Computed values

Formula & Functional & Resistivity temperature coefficient α at room temperature [% per K] & ρ(77 K) [μΩ-cm] & Current-weighted average electron MFP ⟨ℓ⟩ at room temperature [nm] & Drude relaxation time at room temperature [fs] & Wiedemann–Franz estimate of κ$_{e}$ at room temperature [W/(m K)] & Plasma frequency [eV] \\
\hline
NaZn13-type BaCu$_{13}$ & DFT-r2SCAN & 0.36 & 1.2 & 19 & 25 & 100 & 5.3 \\